First-principles data

Compound & Symmetry & System & Method & Remark & Result \\
\hline
one Hf atom on a free-standing trigonal-prismatic (1H) WSe₂ monolayer missing two adjacent Se atoms from its upper face & - & - & r2SCAN+rVV10 & this method missed its lab check & E_sheet + E_free atom − E_sheet+atom at the most stable site 6.73 eV; ETS − E_free atom for penetration through the sheet -2.27 eV; most favorable site energy measured from bulk hafnium -0.04 eV; energy relative to bulk Hf at the transition state for passing through 4.41 eV; energy of the most strongly bound site measured from the adatom state on the pristine sheet -4.95 eV; energy of the penetration transition state referenced to the adatom on the pristine sheet -0.50 eV \\
cobalt disilicide & Fm3̄m & fluorite, sheared on the (110) plane in the [11̄0] direction, all other stresses relaxed to zero & r2SCAN & past the first instability in r2SCAN & normal strain εn across the shear plane at γ = 21% 2.0 %; normal strain εn across the shear plane at γ = 24.5% 2.5 %; normal strain εn across the shear plane at γ = 28% 3.0 %; normal strain εn across the shear plane at γ = 31.5% 3.6 %; normal strain εn across the shear plane at γ = 35% 4.4 %; normal strain εn across the shear plane at γ = 38.5% 5.2 % \\
monoclinic hafnium oxide & P2₁/c & pair made of zirconium at the hafnium position and titanium at the hafnium position, charge -1, spin 1/2, about C1 symmetry, nucleus: Zr with 7 O at 2.03 to 2.29 Å, part of the defect, 3.85 Å from the atom with the most spin & r2SCAN on HSE06 geometries & hardly checked against measurements for such a metal; the isotropic part is numerically unsure by about 3 MHz; the isotropic part lacks core polarization; in a test radical the isotropic part was over 25% off the all-electron value & ⁹¹Zr isotropic hyperfine coupling constant 0.76 MHz \\
4H-silicon carbide & - & pair made of germanium at the silicon position and boron at the silicon position, 4H polytype, charge 0, spin 1/2, on the hexagonal site of Si and the hexagonal site of Si, about C1 symmetry, nucleus: B with 3 C at 1.64 to 1.67 Å, part of the defect, 2.42 Å from the atom with the most spin & PBEsol on HSE06 geometries & - & isotropic ¹¹B hyperfine coupling constant 4.46 MHz; b(¹¹B) (A∥ = a + 2b) 1.53 MHz; ¹¹B quadrupolar coupling constant CQ 3.40 MHz; ∫(ρ↑ − ρ↓) dV over the atom's Voronoi cell 0.023 electrons \\
ruthenium & P6₃/mmc & ordered alloy with Cu substituting for 1 of 16 Ru atoms, P6̄m2 Ru₁₅Cu simulation cell, zero net charge & r2SCAN & - & mean lattice parameter ⟨a⟩ (host-cell basis) 2.699 Å; mean cell parameter c, normalised to the host cell 4.252 Å \\
biaxially strained (−3.0%) clean Ge(001)-(2×1) & - & neutral Ga atom on Ge's site, in-plane supercell area 1.20 nm² & r2SCAN+rVV10 & - & mean bond length ⟨d(Ga–host)⟩ for Ga at a site in the 6th atomic layer 2.40 Å; mean host–Ga bond length for substitutional Ga in the ninth atomic layer 2.39 Å \\
rhodium aluminide & Pm3̄m & vacancy-mediated migration of molybdenum, substitutional on the Rh site, paired with a Rh vacancy, chemical potentials limited by the elemental phases or spontaneous vacancy formation, competing compounds neglected & PBEsol on r2SCAN geometries & the same calculation in r2SCAN missed its lab check; diffusion in real samples may be far faster & activation energy for diffusion including vacancy formation in the rhodium-rich limit 5.44 eV; activation energy for diffusion including vacancy formation in the aluminum-rich limit 3.51 eV \\
hydrogenated a-Si containing 10 atomic percent hydrogen (represented by H₁₂Si₁₀₈) & - & reaction Si-Si + HBr → Si-Br + H-Si of one molecule with one Si-Si bond, one Si–Si bond (2.43 Å) chosen for a low-lying TS, with 4 Si around the attacked atom and 4 Si around the leaving atom, whose other bonds lie at 94°, 104° and 126° to it & r2SCAN+rVV10 & a learned potential made the glass; some cells of the glass have a lower form & ZPVE contribution to the reactant-complex energy (w.r.t. the infinitely separated molecule and glass) 0.02 eV; ZPE correction to the TS energy (relative to the gas-phase molecule and the empty glass) -0.05 eV \\
Sc–O bond cleavage in Sc(OH)F(H₂O)-OSc(OH)₂(H₂O) (a cluster model of Sc₂O₃) by HF₂⁻ in aqueous solution & - & plus 3 explicit H2O, etchant conc. 1 M, route beginning with attachment of the incoming group to the metal & ωB97M-V/C-PCM//B3LYP-D4 & this method missed its lab check; includes the metal's uptake of water; the metal may hold too few waters; forms with a further bridge, which can be much lower, were left out & ΔG of the reactant complex vs. separated reactants (25 °C) -110.4 kJ mol⁻¹; Gibbs energy of activation Δ‡G for TS1 measured from the isolated reactants (formation of the Sc-F bond, 25 °C) -93.9 kJ mol⁻¹; Gibbs free energy change ΔG on going from the separated reactants to the second TS (Sc–F bond formation) at 25 °C -121.3 kJ mol⁻¹; G_rel of intermediate 3 (bond intact, new non-H2O ligand on metal, zero at separated reactants, 25 °C) -136.2 kJ mol⁻¹ \\
third saddle point along the aqueous F⁻-mediated Si-N bond breaking of SiF₃-N(SiH₃)₂ (cluster model for silicon nitride) & - & 2 further explicit waters, etchant at 1 mol/L, associative path; at this point: 2 H transfers & ωB97M-V/SMD//B3LYP-D4 & - & Wiberg bond order between the central Si and the leaving N 0.47; IAO atomic charge at the Si centre 1.94 e; partial charge on the leaving nitrogen from intrinsic atomic orbital analysis -1.24 e \\
BPSG oxide with atomic ratios B/Si = 3/14 and P/Si = 2/14 (simulation cell Si₂₈B₆P₄O₇₅) & - & reaction Si-O + H2S → Si-SH + H-O of one molecule with one Si-O bond, scissile bond 1.66 Å, one site picked for a low-lying TS, Si reaction center bound to 4 O, departing O bound to 1 P and 1 Si at 123° from the scissile bond & r2SCAN on r2SCAN+rVV10 geometries & barely checked against measurements; the glass is a bond-switching model; other bonds change too; probably about 0.2 eV too low, to judge by coupled cluster on molecules; includes a lasting rearrangement of the glass & transition-state energy relative to the gas-phase molecule and pristine glass 1.35 eV \\
Pca2₁ Hf₀.₅Zr₀.₅O₂ with 6.25% Na on cation sites, compensated by vacancies on 4.69% of O sites & - & zero external stress, one Hf₁₅Zr₁₅Na₂O₆₁ SQS supercell, one domain, index 1 for the long axis and 3 for the polar axis, pointing along P relative to fluorite & r2SCAN & not checked against measurements & 33 component of the piezoelectric stress tensor e -0.47 C m⁻²; 31 component of the piezoelectric stress tensor e 0.66 C m⁻²; 32 component of the piezoelectric stress tensor e -1.58 C m⁻²; 15 component of the piezoelectric stress tensor e 0.26 C m⁻²; 24 component of the piezoelectric stress tensor e 0.75 C m⁻² \\
titanium silicon carbide & P6₃/mmc & iridium at the silicon position & r2SCAN & - & partial charge on iridium from Bader analysis -1.74 e; local magnetic moment on Ir 0 μ_B; V_rel 7.0 Å^3; closest Ir-Si contact 2.70 Å; closest Ir-Ti contact 2.77 Å \\
Si dangling bond back-bonded to three Si atoms near the HfSiO₄/Si(001) interface & - & 0.6 Å into the Si from interface 1, the upper (001) face of Si against HfSiO4, total charge +1, reaction: Si-H + H in a bond of the channel → bare Si + H2 & HISS + transition-state theory with a kT/h prefactor & one path at one site in one model; the H2 is bound to the site; the reactants have a lower arrangement; the same calculation in HSE06 missed its lab check & log10 of the forward rate constant (s⁻¹) from the ZPE-corrected barrier at 125 °C 2.2; log10 of the forward rate constant (s⁻¹) from the ZPE-corrected barrier at 400 °C 6.8 \\
Janus monolayer SnSiS₂ of SnS type with Si–S in the top sublayer and Sn–S in the bottom sublayer & - & whole-layer polarization reversal at constant lattice, s the path length counting all atoms & r2SCAN+rVV10 & not checked against measurements; the gap closes away from the polar form, so it's sensitive to the k-mesh & energy difference ΔE from the initial state, evaluated at s = 2.71 Å 821.6 meV per 4-atom cell; energy difference ΔE from the initial state, evaluated at s = 3.26 Å 245.4 meV per 4-atom cell; energy difference ΔE from the initial state, evaluated at s = 3.61 Å 0.0 meV per 4-atom cell \\
4L GaS (AbbA BccB CaaC AccA stacking) & - & stacking sequence read from the bottom up, capital letters denote anions & LDA & not checked against measurements & valence-band maximum (VBM) vs. vacuum above the slab -5.826 eV; energy of the conduction band bottom with the top-side vacuum level set to zero -4.221 eV \\